Computed values

CaB2C2 in I4/mcm | PBEsol | lowest optical phonon at the zone centre (negative if imaginary): 206.6 cm⁻¹ | mean lattice thermal conductivity at 300 K: 31.94 W/(m K) | lattice thermal conductivity across the c axis at 300 K: 40.99 W/(m K) | lattice thermal conductivity along the c axis at 300 K: 13.83 W/(m K) | mean lattice thermal conductivity at 300 K with a single isotope of each element: 35.33 W/(m K)
Li5AuO4 in C2/m | r2SCAN | lowest optical phonon at the zone centre (negative if imaginary): 177.8 cm⁻¹ | mean electronic relative permittivity: 3.583 | long-wavelength refractive index (mean over directions): 1.893
NbLaBa$_{2}$O$_{6}$ in R$\bar{3}$ | r2SCAN | lowest optical phonon at the zone centre (negative if imaginary): 31.12 cm⁻¹ | mean electronic relative permittivity: 4.487 | long-wavelength refractive index (mean over directions): 2.118 | birefringence (extraordinary less ordinary index): -0.025
Zn$_{3}$Mg$_{2}$Se$_{4}$Te in R3m, -3.6% uniaxial strain along [1-100] | SevenNet-l3i5 (machine-learned potential) | lowest optical phonon at the zone centre (negative if imaginary): 23.96 cm⁻¹
GaOF in R3m, at 6 GPa | LDA | lowest optical phonon at the zone centre (negative if imaginary): 241.2 cm⁻¹
trigonal K$_{2}$SiH$_{6}$ | r2SCAN | lowest optical phonon at the zone centre (negative if imaginary): 112.4 cm⁻¹ | mean electronic relative permittivity: 3.036 | long-wavelength refractive index (mean over directions): 1.742 | birefringence (extraordinary less ordinary index): -0.054
KB$_{2}$BiO$_{6}$ in R$\bar{3}$, on the lattice of KB2SbO6 | r2SCAN | lowest optical phonon at the zone centre (negative if imaginary): 116.7 cm⁻¹ | mean electronic relative permittivity: 3.418 | long-wavelength refractive index (mean over directions): 1.849 | birefringence (extraordinary less ordinary index): -0.336
ZnBaO$_{2}$ in Cmcm, +1% biaxial strain in the (010) plane | r2SCAN | lowest optical phonon at the zone centre (negative if imaginary): 80.50 cm⁻¹ | mean electronic relative permittivity: 4.122 | long-wavelength refractive index (mean over directions): 2.030
PdBaGe$_{3}$ in I4mm | MACE-MPA-0 (machine-learned potential) | lowest optical phonon at the zone centre (negative if imaginary): 84.19 cm⁻¹
Cu2CdSnSeTe3 in Cm, +3% uniaxial strain along [010] | MACE-MPA-0 (machine-learned potential) | lowest optical phonon at the zone centre (negative if imaginary): 45.07 cm⁻¹
Ba2Li in I4/mcm, on the lattice of Ba2Zn | r2SCAN | lowest optical phonon at the zone centre (negative if imaginary): -36.17 cm⁻¹
Mg$_{3}$BN$_{3}$ in P4/mmm, +1.2% uniaxial strain along [001] | r2SCAN | lowest optical phonon at the zone centre (negative if imaginary): 154.1 cm⁻¹ | mean lattice thermal conductivity at 300 K: 16.40 W/(m K) | lattice thermal conductivity across the c axis at 300 K: 18.45 W/(m K) | mean lattice thermal conductivity at 300 K with a single isotope of each element: 16.90 W/(m K)
SrMg2Pt in R3m | SevenNet-l3i5 (machine-learned potential) | lowest optical phonon at the zone centre (negative if imaginary): 70.64 cm⁻¹
Al$_{4}$ZnCu in I4$_{1}$/amd | SevenNet-0 (machine-learned potential) | lowest optical phonon at the zone centre (negative if imaginary): 93.66 cm⁻¹
GaAl$_{3}$S$_{4}$Se$_{2}$ in Cm | r2SCAN | lowest optical phonon at the zone centre (negative if imaginary): 61.68 cm⁻¹
MgCs$_{2}$SiS$_{4}$ in I$\bar{4}$2m | PBEsol | lowest optical phonon at the zone centre (negative if imaginary): 34.60 cm⁻¹ | mean electronic relative permittivity: 4.232 | long-wavelength refractive index (mean over directions): 2.057 | birefringence (extraordinary less ordinary index): 0.101